{"formula": "GaAlSe3 (gallium aluminum selenide)", "sg": "C2/m", "case": "nanosheet, 1 layer", "xc": "HSEsol", "computed bandgap energy [eV]": 2.6}